Rb$_{2}$(IO$_{3}$)(NO$_{3}$) in Pc, no. 7
functional: HSE
computed minimum vertical gap between the valence and conduction bands: 4.35 eV

Nb$_{4}$CoBe in P4/mcc, no. 124
functional: r²SCAN
α²F-weighted log-average phonon energy from r2SCAN: 16.3 meV
intrinsic London penetration depth calculated with r²SCAN: 92 nm
ξ$_{0}$ (clean limit): 12 nm
superconducting gap variation over the Fermi surface (r2SCAN): 29 %
λ⟨ω²⟩ (r2SCAN): 436 meV²